Mo2Sr5N7 (space group P-1, triclinic) by r2SCAN -> shear modulus μ 35 GPa, Young's modulus of elasticity 90 GPa
MgV5O10 (space group P1) by r2SCAN+U -> shear modulus μ 76 GPa, Young's modulus of elasticity 195 GPa